Q: What does r2SCAN+rVV10 give for rhombohedral SnGeO3 (R-3) (remark: no self-trapped carrier was found)?
A: The E_ST (hole) is 0.00 eV.

Task: estimate the r2SCAN+rVV10 result for orthorhombic Cs3TaO4 (Pmmn).
Answer: E_ST (hole) 0.45 eV and separation between the STH level and the top of the valence band 1.21 eV

Task: estimate the r²SCAN result for orthorhombic SrGe2B2O8 (Pnma).
Answer: E_ST (hole) 1.08 eV and separation between the STH level and the top of the valence band 2.42 eV

Task: estimate the r²SCAN result for K4Ce3O7(O2) (Cm).
Answer: E_ST (hole) 1.02 eV and separation between the STH level and the top of the valence band 2.10 eV

Task: estimate the r²SCAN result for rhombohedral NaBa3NbO6 (R-3c).
Answer: E_ST (hole) 0.68 eV and separation between the STH level and the top of the valence band 1.92 eV

Q: What does r2SCAN+rVV10 give for trigonal Bi2Mg6O9 (P-3)?
A: The E_ST (hole) is 0.58 eV and the separation between the STH level and the top of the valence band is 1.48 eV.

Q: What does r²SCAN give for trigonal aluminum orthovanadate (AlVO4) (P3_121)?
A: The E_ST (hole) is 0.48 eV and the separation between the STH level and the top of the valence band is 1.38 eV.

Task: estimate the r²SCAN result for tetragonal ordered Ge0.5Si0.5O2 (I4_1md).
Answer: E_ST (hole) 0.06 eV and separation between the STH level and the top of the valence band 0.90 eV

Task: estimate the r²SCAN result for tetragonal ScZrNbSi3O12 (I4_1md).
Answer: E_ST (hole) 0.57 eV and separation between the STH level and the top of the valence band 1.57 eV

Q: What does r²SCAN give for hexagonal boron nitride (BN) (P6_3mc) (remark: no self-trapped carrier was found)?
A: The E_ST (hole) is 0.00 eV.

Task: estimate the r2SCAN+rVV10 result for monoclinic Sn(BF4)F (P2_1).
Answer: E_ST (hole) 1.44 eV and separation between the STH level and the top of the valence band 3.59 eV

Task: estimate the r²SCAN result for Li4CaO3 (R-3m).
Answer: E_ST (hole) 0.43 eV and separation between the STH level and the top of the valence band 1.22 eV

Q: What does r²SCAN give for monoclinic Li5AuO4 (C2/m)?
A: The E_ST (hole) is 0.39 eV and the separation between the STH level and the top of the valence band is 1.00 eV.

Q: What does r²SCAN give for Mg2V2O7 (C2/c)?
A: The E_ST (hole) is 0.58 eV and the separation between the STH level and the top of the valence band is 1.49 eV.

Task: estimate the r²SCAN result for rhombohedral caesium hexafluorobismuthate (CsBiF6) (R-3).
Answer: E_ST (hole) 1.51 eV and separation between the STH level and the top of the valence band 3.94 eV

Q: What does r²SCAN give for triclinic Rb4Nb4SbO6(B2O5)3(BO3) (P1)?
A: The E_ST (hole) is 1.14 eV and the separation between the STH level and the top of the valence band is 2.46 eV.